Calculated properties

At the r²SCAN molecular dynamics level, one impact of a neutral 25 eV Ar atom on clean MgO(100) surface (incident along the normal, on a line that passes 0.62 Å from O at the top and 1.48 Å from Mg at the top, slab at 0 K) (remark: the total energy wasn't well conserved; one trajectory, not a mean) shows a kinetic energy of the atoms that stay (at the run's end, after 233 fs) of 6.41 eV, a gain in potential energy (at the run's end, after 233 fs) of 7.90 eV and an energy carried off by the damping that stands for the surrounding solid (at the run's end, after 233 fs) of 5.11 eV.

According to r²SCAN molecular dynamics, one impact of a neutral 25 eV Ar atom on β-Si3N4(0001) with 6.0 NH2 and 6.0 NH per nm² after 6.0 NH2 per nm² were exchanged for Cl (perpendicular incidence, path 0.08 Å from H lying 0.7 Å above the top and 0.49 Å from N lying 0.1 Å below the top, slab temperature 0 K) (remark: one trajectory, not a mean) has a kinetic energy of the atoms that stay (at the run's end, after 293 fs) of 4.35 eV, a gain in potential energy (at the run's end, after 293 fs) of 6.29 eV and an energy carried off by the damping that stands for the surrounding solid (at the run's end, after 293 fs) of 10.58 eV.

At the r²SCAN molecular dynamics level, one impact of a neutral 25 eV H atom on non-crystalline SiO2 having 1.4 free OH groups per nm² of surface (normal incidence, impact line 0.34 Å from an O atom 0.6 Å below the top and 1.46 Å from a Si atom 1.2 Å below the top, slab at 0 K) (remark: the slab is thin for this impact; one trajectory, not a mean; a learned potential made the glass) shows a kinetic energy of the atoms that stay (at the run's end, after 108 fs) of 2.21 eV, a gain in potential energy (at the run's end, after 108 fs) of 1.97 eV and an energy carried off by the damping that stands for the surrounding solid (at the run's end, after 108 fs) of 0.54 eV.

According to r²SCAN molecular dynamics, one impact of a neutral 15 eV Ar atom on clean TiN(100) surface (0° incidence, aimed 0.1 Å from the midpoint of the widest opening between the uppermost atoms, line of flight 1.40 Å from a top-layer N atom and 1.58 Å from a second top-layer N atom, T_slab = 0 K) (remark: one trajectory, not a mean) has a kinetic energy of the atoms that stay (at the run's end, after 209 fs) of 4.23 eV, a gain in potential energy (at the run's end, after 209 fs) of 4.45 eV and an energy carried off by the damping that stands for the surrounding solid (at the run's end, after 209 fs) of 2.20 eV.